Computed values

- Bi4InSe7 (P-3m1): r²SCAN+rVV10 net moment 0.0 μB per atom
- FeCo3 (Fm-3m): DFT-r2SCAN largest atomic moment 2.94 μB, magnetisation 2.24 T, size of the spin polarisation at Fermi level 71 %, lead of parallel spins over the best other order 290 meV per magnetic atom